First-principles data

crystal & symmetry & method & E$_{f}$ [eV/atom] \\
\hline
CuZnTeI & No. 24 & hybrid DFT (HSE06) & -0.46 \\